Ir(111) (clean surface), Si atom (in Cl2Si; bonded to 2 Cl, and to 3 Ir of the surface) of reacted Si2Cl6 (split into Cl2Si (on Ir), Cl3Si (on Ir) and Cl (on Ir)), coverage 0.98 per nm² | PBEsol ΔSCF on r²SCAN+rVV10 geometries (remark: not checked against measurements; other products may be lower) | core-level Si 2p3/2 binding-energy shift (relative to Si bonded to 3 Cl and Si in gaseous Si2Cl6, after adding the adsorbate-free surface's work function) -2.91 eV
OH-terminated amorphous SiO₂ (4.1 OH nm⁻²), Si atom (in Cl3Si2; bonded to 3 Cl and Si) of the adsorbed product of the step O-H* + (O)2Si(SiCl3)Cl* → (O)3Si(SiCl3)* + HCl (earlier: Si2Cl6 binds at O-H and loses Cl as HCl, then the grafted group loses Cl as HCl to another O-H; SiCl3 = trichlorosilyl), coverage 0.69 per nm² | HSE06 ΔSCF on r²SCAN+rVV10 geometries (remark: not checked against measurements; one small patch, and a learned potential made the glass; the surface is metastable, as it has a lower form; the product may have lower forms) | core-level Si 2p3/2 binding-energy shift (relative to Si bonded to 3 Cl and Si in gaseous Si2Cl6) -0.61 eV
p(2×2) asymmetric-dimer reconstruction of clean Si(100), Si atom (bonded to O and 3 C) of intact adsorbed SiMe3(OMe), coverage 0.85 per nm² | PBEsol ΔSCF on r²SCAN+rVV10 geometries (remark: not checked against measurements; at best metastable, as a reacted form is lower) | core-level Si 2p3/2 binding-energy shift (relative to Si bonded to O and 3 C in gaseous SiMe3(OMe)) 0.64 eV
clean monoclinic HfO₂(-111) slab, Si atom (in SiH3; bonded to 3 H, and to O of the surface) of reacted Si2H6 (split into SiH3 (on O) and SiH3 (on Hf)), coverage 0.76 per nm² | PBEsol ΔSCF on r²SCAN+rVV10 geometries (remark: not checked against measurements; other products may be lower) | core-level Si 2p3/2 binding-energy shift (relative to Si bonded to 3 H and Si in gaseous Si2H6) 0.21 eV
hydroxylated α-Al₂O₃ (0001) facet with bridge-bonded OH at a surface concentration of 15.3/nm², Si atom (in Cl5Si2; bonded to 3 Cl and Si) of the adsorbed product of the step O-H* + Si2Cl6 → O-Si(SiCl3)Cl2* + HCl (SiCl3 = trichlorosilyl), coverage 0.73 per nm² | r²SCAN ΔSCF on r²SCAN+rVV10 geometries (remark: not checked against measurements; the product may have lower forms) | core-level Si 2p3/2 binding-energy shift (relative to Si bonded to 3 Cl and Si in gaseous Si2Cl6) -3.23 eV | initial-state part of the Si 2p3/2 shift (relative to Si bonded to 3 Cl and Si in gaseous Si2Cl6) -2.38 eV | final-state (screening) part of the Si 2p3/2 shift (relative to Si bonded to 3 Cl and Si in gaseous Si2Cl6) -0.85 eV